First-principles data

According to LDA on rescaled PBEsol geometries, the (7 7 -2) surface plane of Mo (Im-3m, No. 229) (miscut from (110), without reconstruction) (remark: not checked against measurements) has a WF of 4.58 eV. According to DFT-r2SCAN, the (310) surface of Al (Fm-3m) (15.8 Å slab, relaxed in the 1×1 cell, cut between atomic planes 0.63 Å apart) has a WF of 4.26 eV. In experiments on Al (Fm-3m), the work function is 4.25 eV (clean surface in vacuum). According to optB88-vdW//rev-vdW-DF2, the (101) surface of Rh₂Si (Pnma, No. 62) (outer planes as cut: Rh/Si/Rh/Rh at depths of 0.0/0.2/0.6/1.4 Å, axes: 5.5 × 3.9 × 7.4 Å) (remark: not checked against measurements) has a WF of 4.72 eV. According to DFT-PBEsol, Cu(111) with a quarter monolayer of O (remark: the added element's arrangement is assumed) has a WF of 5.77 eV. At the r²SCAN+rVV10 level, Ir(110) (remark: the program warned about an electronic state; the slab's magnetism may be an artefact) shows a WF of 5.05 eV.